First-principles data

At the DFT-r2SCAN level, the (14-50) facet of intermetallic La3Au4 (No. 148) shows a vacuum work function of 3.04 eV.
At the DFT-r2SCAN level, the (0001) facet of scandium nickel germanide ScNi6Ge4 (No. 166) shows a ΔE_ads of undissociated CO2 at the r²SCAN level of -0.07 eV.
According to DFT-r2SCAN, intermetallic MgNiIn4 (No. 63) has a magnetization M of 0.00 μB per atom.
According to r2SCAN+U, double perovskite MnCoNd2O6 has a bulk elastic modulus of 174 GPa.
According to DFT-r2SCAN, the (210) facet of scandium cobalt germanide ScCo2Ge (No. 225) has a surface formation energy of 2.01 J m-2.
At the DFT-r2SCAN level, AgBiSCl2 (Cmcm) shows a magnitude of the exchange splitting of the conduction band edge of 0.00 eV, an energy of the next band above the CBM at the same k-point, relative to the CBM of 0.76 eV, a smallest energy separation to the next band among states near the valence band maximum of 0.39 eV, a minimum eigenvalue of the hole effective-mass tensor of 0.70 m_e, an effective hole mass mh* along the direction of largest mass of 3.69 m_e and an energy separation between the VBM and the opposite-spin valence band edge of 0.00 eV.
At the r2SCAN+rVV10 level, a neutral missing Hg atom (V_Hg) in copper mercury aluminum selenide CuHg2AlSe4 (No. 82) (Hg-rich limit) shows a ΔEf of 0.96 eV.
According to DFT-r2SCAN, intermetallic Fe15Pt40Bi (No. 1) has a magnetization M of 1.13 μB per atom.